DFT results

We ran DFT-HSE06 on BaCaAs2 (space group P-6m2) and found that its calculated band gap is 0.53 eV. We ran DFT-HSE06 on tetragonal Ti4TaRu3Al2 (space group P4mm, No. 99) (remark: doubtful: it includes the strain energy of another functional's geometry) and found that its formation energy is -0.60 eV/atom. When the (110) facet of tetragonal Hf2Zr3C2N3 (space group I4/mmm, No. 139) (slab thickness = 6.9 Å) is calculated with DFT-PBEsol, the density of states within about 0.2 eV of the Fermi level is 0.230 states/eV per atom. When the (010) surface of Au2GeBi2 (space group P-1) (12.0 Å film) is calculated with DFT (LDA) (remark: doubtful: it includes the strain energy of another functional's geometry), the surface energy is 0.85 J/m2. When the (010) surface of Au4GeBi2 (space group P21/m) (9.2 Å film) is calculated with WC, the work function is 4.61 eV. When rhombohedral CaYS2 (space group R-3m, No. 166) is calculated with DFT-PBEsol, the density of states within about 0.4 eV of the Fermi level is 0.326 states/eV per atom. When the (100) surface of KCuFCl2 (space group I4/mcm) (13.9 Å film) is calculated with DFT-PBEsol, the work function is 6.45 eV. We ran DFT-r2SCAN on orthorhombic Ca8BiAs3O2 (space group Amm2, No. 38) and found that its hole mass (harmonic mean over directions) is 0.335 m_e and its energy of mixing from Ca4Bi2O and Ca4As2O in the I4/mmm structure is 11.91 meV/atom. When stannite-type Cu2HgSnTe4 is calculated with DFT-HSE06, the calculated widest gap near the Fermi level is 0.383 eV and the calculated gap between filled and empty levels is 0.383 eV. When WRh3Al2 (space group P4/mmm) is calculated with DFT-PBEsol, the elastic constant C33 is 357.6 GPa, the elastic constant C44 is 162.2 GPa, the Poisson's ratio (Hill average) is 0.265, the longitudinal speed of sound in a polycrystal is 6.204 km/s, the transverse speed of sound in a polycrystal is 3.511 km/s and the elastic Debye temperature is 487.8 K. When the (100) facet of orthorhombic AgCo2NiF8 (space group Cmmm, No. 65) (slab thickness = 9.9 Å) is calculated with DFT-HSE06 (remark: not the ground state; doubtful: it includes the strain energy of another functional's geometry), the surface energy is 0.48 J/m2. When a neutral Ni-on-Au antisite (Ni_{Au}) in cubic ScNi4Au (space group F-43m, No. 216) (supercell of 24 atoms) is calculated with DFT-HSE06, the density of states within about 0.4 eV of the Fermi level is 0.356 states/eV per atom, the spin polarisation near the Fermi level is -47.01 %, the net spin moment of the cell is 7.223 μB and the largest spin moment on one atom is 1.275 μB.